DFT results

Formula	Space group	Case	Functional	Remark	Result
CdMn2ZnTe4	R3m, rhombohedral	ε_[11-20] = +0.8%, uniaxial	GGA-PBE	-	V/N 32.5 A^3/atom
SnSi3C4	P3m1, trigonal	(0001) biaxial strain, ε∥ = +2.25%, ε⊥ = 0	GLLB-SC	-	calculated VBM–CBM gap 2.33 eV
NiAu	R-3m, rhombohedral	biaxial ε∥ = -3%, (0001) plane	EAM (force field)	-	strain energy 19.22 meV atom⁻¹; ⟨σ∥⟩ (tension positive) -7.664 GPa
PdFe	P-3m1, trigonal	-	PET-OMat-S (machine-learned potential)	without LO-TO splitting	maximum zone-center phonon frequency (no LO-TO splitting) 245 cm^-1
Al2TaNbO8	I-4, tetragonal	-	SevenNet-l3i5 (machine-learned potential)	-	lowest q = 0 optical phonon frequency ν_opt (minus sign if imaginary) 152.2 cm^-1
Fe7Ni	Im-3m	-	GGA-PBE	doubtful	density of states within about 0.2 eV of the Fermi energy 0.983 states/eV per atom
cubic barium zirconium oxide	-	(110) biaxial strain, ε∥ = +2.4%, ε⊥ = 0	GGA-PBE	-	strain energy 17.44 meV atom⁻¹; ⟨σ∥⟩ (tension positive) 7.621 GPa
HfSnSi2O8	I-4m2	-	GGA-PBE	-	V/N 11.0 A^3/atom